Calculated properties

At the hybrid DFT (HSE06) level, the vacancy-vacancy pair (V_C–V_C) in 4H-SiC (4H polytype, charge -1, spin 1/2, on the quasi-cubic site of C and the quasi-cubic site of C, about C1 symmetry, nucleus: C with 4 Si at 1.86 to 1.89 Å, 4.79 Å from the atom with the most spin) shows a smallest-magnitude principal component of the carbon-13 HFC tensor of 19.3 MHz, a ¹³C hyperfine principal value A_2 (intermediate in magnitude) of 19.4 MHz, a ¹³C hyperfine tensor eigenvalue with the largest absolute value of 27.3 MHz and a core-polarization contribution to the ¹³C isotropic hyperfine coupling constant of -2.16 MHz.